Crystal; Symmetry; Case; measured; Theory; Remark; Ionization energy [eV]
SrCaSTe; No. 160; (11-20) face, 4.4 Å film; -; PBE; -; 4.76
B2CS; -; freestanding sheet; -; PBE0@PBE; doubtful; 5.76
SnSSe; No. 12; freestanding sheet, 3 layers; -; PBE+D3; -; 6.13
Li3Bi; No. 194; (0001) face, 12.7 Å film; Li3Bi (Fm-3m): ionisation energy = 3.6 eV (photoemissive threshold); PBE; -; 2.97
SnSi2; No. 141; (101) face, 8.0 Å film, hydrogen-capped; -; PBEsol; -; 4.44
GeSiN2O; No. 9; (010) face, 8.6 Å film; -; HSE06@PBE; -; 7.47
wurtzite AlAs; P63mc; (10-10) surface, 10.5 Å film; AlAs (F-43m): ionisation energy = 6 eV; PBE+D3(BJ)+SOC; -; 5.29
Hf3S4Se2; -; zirconium at the hafnium position (next to 5 S and 1 Se) in a sheet, 1 in 9; -; HSE06@PBE; -; 6.29